{"compound": "interstitial Zr in amorphous WN", "system": "relaxed from the largest voids, mean over sites", "method": "PBEsol on r2SCAN geometries", "remark": "the same calculation in r2SCAN missed its lab check; a learned potential made the glass; single hops understate the barrier to diffusion", "min Em (single hop) [eV]": 1.59, "solution energy at the saddle point of the lowest-barrier hop, relative to bulk Zr [eV]": -1.22}
{"compound": "interstitial Al in amorphous Ru50Ti50", "system": "relaxed from the largest voids, mean over sites", "method": "PBEsol on r2SCAN geometries", "remark": "the same calculation in r2SCAN missed its lab check; a learned potential made the glass; other atoms move most in some hops; some hops don't start from their lowest state; the glass settled further at some sites; single hops understate the barrier to diffusion", "min Em (single hop) [eV]": 1.43}